First-principles data

compound, symmetry, method, V/N [A^3/atom]
CaHf2O6Pb, P4/mmm, PBE, 14
ordered Mo0.5W0.5S2, P-3m1, rev-vdW-DF2, 18